Calculations on substitutional S on the O site (site 1 of 3) in FeSeO$_3$F in P2$_1$/c (sublattice concentration 1/24) with HSE (remark: not the ground state; doubtful: the cell isn't fully relaxed) yield a substitution energy of 2.7 eV.